[HISS+SOC] YS2 (yttrium disulfide) (space group C2/m, #12): mean electron effective mass = 0.44 m_e
[r²SCAN+rVV10] Ti2TaNbAl10Hg2 (space group Pmm2, #25), two widely spaced dopants (remark: doubtful: it includes the strain energy of another functional's geometry): interaction energy of the pair (negative for attraction) = -0.840 eV
[PBE0] InGa3Te3S (space group P3m1), neutral Ga vacancy (site 2 of 3), 32-atom cell (remark: doubtful): net spin moment of the cell = 0.500 μB, largest spin moment on one atom = 0.076 μB
[PET-OMAD-S (machine-learned potential)] SrZnGa2 (space group Cmcm, #63), (001) facet, 10.1 Å thick film: surface energy = 0.87 J/m2
[DFT-LDA] CoAl3 (space group P-1, #2), neutral aluminum vacancy (V_Al) (site 5 of 7), cell size N_atoms = 32: density of states within about 0.4 eV of the Fermi level = 0.380 states/eV per atom
[HSE] Sc3RuGa2Al3 (space group P31m), Cd substituting for Ga, 1 in 6: density of states within about 0.4 eV of the Fermi level = 0.438 states/eV per atom
[HSE03] HfFeIrGa (space group F-43m, #216): calculated band gap = 0.94 eV
[HSE12s] Na2Fe2OSe2 (space group I4/mmm), (100) surface, 6.0 Å film (remark: doubtful: it includes the strain energy of another functional's geometry): surface energy = 0.92 J/m2
[vdW-DF2] BaMg2AgSi (space group I4mm), (100) surface, 6.8 Å film: density of states within about 0.2 eV of the Fermi level = 0.650 states/eV per atom
[GGA-PBEsol] RuNi4Si10 (space group C2/m, #12), cobalt atom occupying a nickel lattice site (Co_Ni) (site 2 of 2), 1 in every 12 substituted: substitution energy = -0.51 eV
[r²SCAN+D3(BJ)-ATM] Cd4HgSeTe4 (space group Cm, #8), vanadium atom occupying a cadmium lattice site (site 4 of 4), 1 in every 12 substituted (remark: doubtful: the moment doesn't fit the electron count, so bands are partly filled on this k-mesh): net spin moment of the cell = 2.83 μB, largest spin moment on one atom = 2.568 μB
[HSE] RbK2P (space group Fm-3m, #225), arsenic atom occupying a phosphorus lattice site (As_P), 1 in every 8 substituted: substitution energy = -0.56 eV
[GGA-PBEsol] CsNaZnS2 (space group C2/c): hole mass (harmonic mean over directions) = 0.783 m_e
[AM05] Sc5SiSe2S2 (space group C2/m, #12): density of states within about 0.4 eV of the Fermi level = 0.457 states/eV per atom
[HSE] Pt4Cu5Ge (space group P-1, #2), (001) facet, 11.5 Å thick film (remark: doubtful: it includes the strain energy of another functional's geometry): surface energy = 1.78 J/m2
[r²SCAN] In8N3As5 (space group I-4m2, #119), tellurium atom occupying an arsenic lattice site (Te_As) (site 2 of 2), 1 in every 10 substituted: density of states within about 0.4 eV of the Fermi level = 0.093 states/eV per atom
[PBE0] Cd2SnSiO6 (space group R3), neutral Cd-on-Sn antisite, 40-atom cell: calculated gap between filled and empty levels = 1.840 eV, net spin moment of the cell = 2 μB, largest spin moment on one atom = 0.296 μB
[HSE] Pd13Tl9 (space group P-3m1, #164), neutral palladium vacancy (V_Pd) (site 2 of 4), cell size N_atoms = 44: density of states within about 0.4 eV of the Fermi level = 0.298 states/eV per atom
[GGA-PBEsol] VHfTaC3 (space group I4mm, #107) (remark: without LO-TO splitting): highest zone-center phonon frequency = 762 cm-1
[r²SCAN+D3(BJ)] 6R-TaSe2 (space group R3m), Si substituting for Se (site 3 of 4), 1 in 16: lattice constant a = 3.508 Å, lattice constant c = 37.76 Å, mean distance from the doped site to its 3 nearest neighbours = 2.506 Å, change in volume per atom = 2.167 %
[GGA-PBEsol] Ca2Mg5As3N2 (space group I4/mmm, #139), neutral magnesium vacancy (V_Mg) (site 2 of 2), 24-atom cell, chemical potentials of the pure elements: formation energy = 4.12 eV
[r²SCAN] Mg2CdSe3 (space group Cc, #9): calculated widest gap near the Fermi level = 2.466 eV, calculated gap between filled and empty levels = 2.466 eV
[MACE-MPA-0 (machine-learned potential)] Rb4Cd4O2Se3S (space group P1, #1): transverse speed of sound in a polycrystal = 1.582 km/s, elastic Debye temperature = 173.1 K
[GGA-PBEsol] Y2Sb (space group P4/nmm, #129), (001) facet, 8.4 Å thick film: work function = 2.63 eV
[HSEsol] SnGe4 (space group Cm), neutral Ge vacancy (site 3 of 8), 30-atom cell (remark: doubtful: a label or description may not fit the structure that was computed): density of states within about 0.4 eV of the Fermi level = 0.182 states/eV per atom
[BEEF-vdW] zinc-blende barium sulphide: longitudinal speed of sound in a polycrystal = 3.183 km/s, transverse speed of sound in a polycrystal = 1.129 km/s, elastic Debye temperature = 107.9 K
[r²SCAN] CsPbTlBr6 (space group P312, #149), (11-20) facet, 3.8 Å thick film: surface energy = 0.11 J/m2
[GGA-PBEsol] MgNi2O4 (space group C2/m, #12), neutral oxygen vacancy (V_O) (site 2 of 3), cell size N_atoms = 28: mean outward shift of the defect site's first shell of neighbours = 0.043 Å, largest shift of a host atom = 0.261 Å
[r²SCAN+D3(BJ)-ATM] Nb8As3P5 (space group Pmm2), Sb substituting for P (site 3 of 5), 20% Sb: density of states within about 0.4 eV of the Fermi level = 0.300 states/eV per atom
[HSE] VSe5, Ti substituting for V in a sheet, 1 in 6: net spin moment of the cell = 4.834 μB, largest spin moment on one atom = 1.412 μB
[DSH] NaAlPO4F (space group C2/c): calculated widest gap near the Fermi level = 10.45 eV, calculated gap between filled and empty levels = 10.45 eV
[PET-OMat-S (machine-learned potential)] Pd5Sn (space group C2/m, #12), (100) facet, 8.3 Å thick film: surface energy = 1.39 J/m2